| Crystal | Space group | Functional | Interband ε2 (0.5 eV) | Interband ε2 (0.75 eV) | Interband ε2 (1 eV) | Interband ε2 (1.25 eV) | Interband ε2 (1.5 eV) | Interband ε2 (2 eV) |
|---|---|---|---|---|---|---|---|---|
| Eu2Cd2As3 | C2/m | r²SCAN+rVV10 | 15 | 9.1 | 7.7 | 4.4 | 4.9 | 7.7 |
| Mg2RhIn2 | I41/amd | r2SCAN meta-GGA | 63 | 33 | 25 | 23 | 20 | 16 |
| Y4NiIn | F-43m | r2SCAN meta-GGA | 63 | 39 | 31 | 26 | 23 | 21 |
| Eu3Ga2P4 | C2/c | r2SCAN meta-GGA | 15 | 11 | 7.2 | 5.0 | 3.6 | 3.3 |